Calculated properties

* L12 Cu3Pd: GGA-PBE heat of formation -0.1 eV/atom
* LaYS3 (space group P3m1): MACE-MPA-0 (machine-learned potential) heat of formation -2.1 eV/atom
* SrCaTi2O6 (space group I-42m): GGA-PBE (remark: doubtful: it includes the strain energy of another functional's geometry) heat of formation -3.2 eV/atom
* Ge2Sc2Se5 (space group P-3m1): r²SCAN (remark: doubtful: it includes the strain energy of another functional's geometry) heat of formation -1.1 eV/atom
* InGaAlN3 (space group P3m1): WC (remark: doubtful: it includes the strain energy of another functional's geometry) heat of formation -0.6 eV/atom
* GePb3C3Sn (space group P3m1): GGA-PBEsol heat of formation 1.2 eV/atom
* Co2CSe (space group Pmn2_1): AM05 (remark: doubtful: it includes the strain energy of another functional's geometry) heat of formation 0.2 eV/atom
* Sn2Sb4S3Te5 (space group Pm): DFT-LDA (remark: doubtful: it includes the strain energy of another functional's geometry) heat of formation -0.2 eV/atom
* Sc2TaNbO8 (space group I-4): r²SCAN heat of formation -3.4 eV/atom
* Zn3Se2S (space group Imm2): r²SCAN heat of formation -0.9 eV/atom
* Mo2S3Se (space group Cm), two-dimensional structure, 1 layer: GGA-PBE (remark: doubtful: it includes the strain energy of another functional's geometry) heat of formation -0.8 eV/atom
* TiC2O6 (space group C222): GGA-PBEsol heat of formation -1.6 eV/atom